Simulation summary

According to PW91, ordered Na0.75Li0.25I (No. 215) has a hole eff. mass (directional harmonic avg.) of 1.387 m₀, a shear modulus (VRH average) of 2.50 GPa, a Hill-averaged Young's modulus of 6.99 GPa, a second-order elastic constant C11 of 13.67 GPa and a second-order elastic constant C12 of 10.83 GPa.
According to TASK, InF3 (Pm-3m) (-1.2% biaxial strain in the (001) plane) (remark: doubtful) has a hole eff. mass (directional harmonic avg.) of 0.805 m₀.
According to RPBE, InGaAlP3 (No. 156) has a hole eff. mass (directional harmonic avg.) of 0.241 m₀.
According to r²SCAN, PbBi2TiO6 (No. 146) has a hole eff. mass (directional harmonic avg.) of 0.852 m₀.
At the r²SCAN level, rock-salt NaF (No. 225) shows a hole eff. mass (directional harmonic avg.) of 2.430 m₀ and a melting temperature Tm of 1280 K. In the lab, NaF (Fm-3m) shows a melting point of 993 °C (rock-salt).
According to PBE, Ba2AlTaO6 (No. 123) (lattice fixed to that of Sr2AlTaO6) (remark: doubtful) has a hole eff. mass (directional harmonic avg.) of 1.503 m₀.
At the r²SCAN level, Na2TaAsO6 (No. 148) shows a hole eff. mass (directional harmonic avg.) of 2.170 m₀.
At the PBEsol level, InNbC2 (No. 186) (+2.4% biaxial (11-20) strain at constant perpendicular cell length) (remark: doubtful) shows a hole eff. mass (directional harmonic avg.) of 0.761 m₀ and a strain energy per atom of 16.08 meV per atom.
At the optB88-vdW level, ordered Cd0.5Zn0.5Sc2O4 (No. 216) (remark: doubtful) shows a hole eff. mass (directional harmonic avg.) of 0.958 m₀.
According to PBE, Hf3Sn3N8 (R-3m) (remark: doubtful: the gap is so narrow that the bands may be inverted) has a hole eff. mass (directional harmonic avg.) of 0.348 m₀.
At the revTPSS level, Cu2GaAlO4 (P-3m1) (-0.5% uniaxial strain along [11-20]) (remark: doubtful) shows a hole eff. mass (directional harmonic avg.) of 3.305 m₀.
According to PBE+D3(BJ), ordered SnS0.2Se1.8 (No. 156) has a hole eff. mass (directional harmonic avg.) of 0.665 m₀.